isolated slab with 5 metal-atom layers built from bulk ferroelectric Pca21 Hf0.5Zr0.5O2 in the (111) orientation, polar axis c, Hf and Zr in alternate planes, 1×2 cell, with 3 × (F⁻ added on the positive face and O replaced by F on the negative face) per 91 Å² cell by r2SCAN+rVV10 (remark: not checked against measurements) -> ΔE_bulk of the parent phase relative to the m-phase (P21/c) 38.7 meV per cation, vacuum level (VL) offset of the +P face with respect to the −P face 0.60 eV, Δ(E_vac − E_VBM) relative to the bare film (bulk VBM, mean of the two faces) -0.38 eV